MACE-MPA-0 (machine-learned potential) gives trigonal Al3B3N3SbP2 (P31m, no. 157) a K0 of 101 GPa. GGA-PBEsol predicts that cubic MnRuIrGe (F-43m, no. 216) has a K0 of 255 GPa. PET-OMat-S (machine-learned potential) predicts that orthorhombic CoRu3Cu3 (Imm2, no. 44) has a K0 of 187 GPa. MACE-MPA-0 (machine-learned potential) gives triclinic ScGa11Ge6O30 (P1, no. 1) a K0 of 143 GPa. GGA-PBEsol gives Au2Cu2SnSb (I4mm) a K0 of 109 GPa. PET-OMAD-S (machine-learned potential) predicts that orthorhombic Ti2MoWGe4Si4 (C222, no. 21) has a K0 of 159 GPa. PET-OMat-S (machine-learned potential) predicts that triclinic SrMgHfZrSb4 (P-1, no. 2) has a K0 of 53 GPa. r2SCAN meta-GGA predicts that rhombohedral Ba2Ta15O32 (R-3, no. 148) has a K0 of 146 GPa. SevenNet-l3i5 (machine-learned potential) gives MnFeNi6 (P4/mmm) a K0 of 180 GPa. PET-OMat-S (machine-learned potential) gives orthorhombic CoNiIn6 (Pmn21, no. 31) a K0 of 63 GPa. SevenNet-0 (machine-learned potential) predicts that tetragonal NiAgCu5 (I4mm, no. 107) has a K0 of 136 GPa. PET-OMat-S (machine-learned potential) gives hexagonal YPt2Ge (P63/mmc, no. 194) a K0 of 136 GPa.